r²SCAN on r²SCAN+rVV10 geometries predicts that a free-standing brookite TiO2(001) slab with 6 cation layers (indexed to lattice parameters 9.2, 5.4 and 5.1 Å, clean slab with relaxed in-plane lattice vectors, areas of the bulk-truncated slab) (remark: not checked against measurements; these methods wrongly put other TiO2 phases below rutile) has an energy with the rutile-structured bulk (P42/mnm) taken as zero of 265.3 meV per cation and an E_rel of the parent bulk (ref. bulk rutile, P42/mnm) of -28.7 meV per cation.